First-principles data

When tetragonal Rh5GaAs (P4/mmm, #123) (cell parameters taken from Pt5GaAs) is calculated with WC, the DOS within ~0.2 eV of EF is 1.238 states/eV per atom.
When TaRu4NiAl2 (R-3m) is calculated with DFT (PBEsol), the DOS within ~0.2 eV of EF is 0.534 states/eV per atom.
We ran v2-sregTM on hexagonal Ti2Sn (P6_3/mmc, #194) ([1-100]–[0001] shear strain: +2.4%) (remark: doubtful: the average over energy may be far from the value at the Fermi level itself, and can even change the other way) and found that its DOS within ~0.2 eV of EF is 0.563 states/eV per atom.
We ran PBEsol+SOC on FeTlAl (I4mm) (on the lattice of FeGeAl) and found that its DOS within ~0.2 eV of EF is 0.613 states/eV per atom.
When orthorhombic Nd2Rh2Al (Immm, #71) (under 5 GPa) is calculated with DFT (PBEsol), the DOS within ~0.2 eV of EF is 2.723 states/eV per atom, the spin polarization around the Fermi energy is 76.12 % and the maximum local spin moment is 3.017 Bohr magnetons.
When Li6Cu2In (Immm) is calculated with r2SCAN meta-GGA, the DOS within ~0.2 eV of EF is 0.336 states/eV per atom.
When L12 Pt3Ga (Pm-3m) is calculated with DFT-LDA, the DOS within ~0.2 eV of EF is 0.643 states/eV per atom and the Fermi-surface average of vF is 3.519 10⁵ m/s.
When orthorhombic Pd3Al5 (Pmmm, #47) is calculated with DFT-LDA, the DOS within ~0.2 eV of EF is 0.289 states/eV per atom.
We ran r2SCAN meta-GGA on rhombohedral CaPtGe2 (R-3m, #166) and found that its DOS within ~0.2 eV of EF is 0.288 states/eV per atom and its Fermi-surface average of vF is 7.958 10⁵ m/s.
When tetragonal Al5N4P (I-4m2, #119) is calculated with DFT (PBEsol), the DOS within ~0.2 eV of EF is 0.089 states/eV per atom.
When tetragonal YScSe (P4/nmm, #129) (biaxial ε∥ = +0.8%, (001) plane) is calculated with DFT-LDA, the DOS within ~0.2 eV of EF is 0.865 states/eV per atom.
We ran HSE06+D3(BJ) on monoclinic Nb3TeSe5 (Cm, #8) and found that its DOS within ~0.2 eV of EF is 0.308 states/eV per atom.